Q: What does SevenNet-0 (machine-learned potential) give for the rubidium cesium iridium oxide Rb2CsIrO6 [Fm-3m]?
A: The lowest optical phonon at the zone centre (negative if imaginary) is -86.33 cm⁻¹.

Q: What does DFT-PBEsol give for Mg3BN3 [P4/mmm]?
A: The lowest optical phonon at the zone centre (negative if imaginary) is 144.8 cm⁻¹.

Task: estimate the DFT (LDA) result for Ba2ZnO2ClBr [I4mm].
Answer: hole mass (harmonic mean over directions) 0.756 m_e

Task: estimate the rev-vdW-DF2 result for intermetallic BaCu2Sn [R-3m].
Answer: volume 25.5 Å³ per atom

Q: What does DFT (LDA) give for SnGe3S2Se2 [R3m] (-0.5% isotropic strain within the (0001) plane)?
A: The volume is 21.2 Å³ per atom.

Task: estimate the DFT-PBEsol result for K2MgZnSTe2 [Cm].
Answer: lowest optical phonon at the zone centre (negative if imaginary) 57.00 cm⁻¹, mean electronic relative permittivity 5.197 and long-wavelength refractive index (mean over directions) 2.280

Task: estimate the SCAN+rVV10 result for the titanium vanadium tungsten nitride TiV2WN4 [P3m1].
Answer: computed band gap 0.00 eV

Q: What does PBEsol+DMFT give for Sr2Cr2OSe2F2 [I4/mmm] (at 12 GPa)?
A: The largest lasting moment of a d shell in the paramagnet is 3.797 μB and the largest instantaneous moment of a d shell is 3.877 μB.

Q: What does DFT-PBEsol give for intermetallic Ti2Ru3Bi2 [R3m] (in the Ti2Ru3Sb2 lattice) (remark: without LO-TO splitting)?
A: The highest zone-center phonon frequency is 263 cm⁻¹.

Q: What does DFT-PBEsol give for In4Al3P2Sb5 [R3m]?
A: The computed band gap is 0.00 eV.

Task: estimate the DFT-r2SCAN result for Nb3HfCN3 [P4mm].
Answer: density 9.552 g/cm³, mean distance to the nearest neighbour 2.204 Å, lattice constant a 3.145 Å, lattice constant c 8.985 Å and mean distance from the Nb site to its 6 nearest neighbours 2.232 Å

Task: estimate the DFT-HSE06 result for beta-molybdenum monoboride (remark: without LO-TO splitting).
Answer: highest zone-center phonon frequency 700 cm⁻¹

Task: estimate the DFT-r2SCAN result for YC (yttrium monocarbide) [R-3m] (remark: doubtful).
Answer: Drude plasma energy (mean over directions) 3.195 eV and Drude plasma energy (in the basal plane) 3.753 eV

Q: What does DFT-r2SCAN give for Fr2Cu2TiTe4 [C222]?
A: The hole mass (harmonic mean over directions) is 1.011 m_e.

Task: estimate the DFT (LDA) result for SO2 (sulfur(IV) oxide) [Aea2].
Answer: computed smallest direct gap 2.536 eV

Task: estimate the DFT-r2SCAN result for NiPd5GeSi2 [Amm2].
Answer: density of states within about 0.2 eV of the Fermi level 0.209 states/eV per atom